DFT (r2SCAN) predicts that ScTi5Fe6 [Immm, no. 71] has a mean Bader effective charge Q_B of Sc of 1.39 e, a mean Bader effective charge Q_B of Ti of 1.29 e and a mean Bader effective charge Q_B of Fe of -1.31 e.
r²SCAN+rVV10 gives Cs3Sr2Br2Cl5 [I4/mmm] a mean Bader effective charge Q_B of Cs of 0.88 e, a mean Bader effective charge Q_B of Sr of 1.60 e, a mean Bader effective charge Q_B of Br of -0.83 e and a mean Bader effective charge Q_B of Cl of -0.83 e.
r²SCAN+U gives CaVF5 [P21/c, no. 14] a mean Bader effective charge Q_B of Ca of 1.72 e, a mean Bader effective charge Q_B of V of 2.13 e and a mean Bader effective charge Q_B of F of -0.77 e.
r²SCAN+rVV10 predicts that LaSnBr5 [P21/m] has a mean Bader effective charge Q_B of La of 1.99 e, a mean Bader effective charge Q_B of Sn of 1.19 e and a mean Bader effective charge Q_B of Br of -0.64 e.
DFT (r2SCAN) gives UReB3 [P63/mmc, no. 194] a mean Bader effective charge Q_B of U of 1.78 e, a mean Bader effective charge Q_B of Re of 0.25 e and a mean Bader effective charge Q_B of B of -0.68 e.
DFT (r2SCAN) predicts that ordered Sr0.25Ca0.75 [P4/mmm, no. 123] has a mean Bader effective charge Q_B of Sr of 0.80 e and a mean Bader effective charge Q_B of Ca of -0.27 e.
r²SCAN+rVV10 predicts that SrLa4Te5 [I4/mmm, no. 139] has a mean Bader effective charge Q_B of Sr of 1.42 e, a mean Bader effective charge Q_B of La of 1.51 e and a mean Bader effective charge Q_B of Te of -1.49 e.
DFT (r2SCAN) gives Y2RhSi [Amm2, no. 38] a mean Bader effective charge Q_B of Y of 1.60 e, a mean Bader effective charge Q_B of Rh of -1.89 e and a mean Bader effective charge Q_B of Si of -1.31 e.
DFT (r2SCAN) predicts that Ti8FeAg3 [P4/mmm] has a mean Bader effective charge Q_B of Ti of 0.64 e, a mean Bader effective charge Q_B of Fe of -1.53 e and a mean Bader effective charge Q_B of Ag of -1.00 e.
DFT (r2SCAN) predicts that Hf3Fe2Au [P4/mmm, no. 123] has a mean Bader effective charge Q_B of Hf of 1.33 e, a mean Bader effective charge Q_B of Fe of -1.27 e and a mean Bader effective charge Q_B of Au of -1.46 e.
r²SCAN+rVV10 gives YCuMnTe3 [Cmcm, no. 63] a mean Bader effective charge Q_B of Y of 1.81 e, a mean Bader effective charge Q_B of Cu of -0.04 e, a mean Bader effective charge Q_B of Mn of 0.94 e and a mean Bader effective charge Q_B of Te of -0.90 e.
DFT (r2SCAN) gives potarite (PdHg) [P4/mmm] a mean Bader effective charge Q_B of Pd of -0.10 e and a mean Bader effective charge Q_B of Hg of 0.10 e.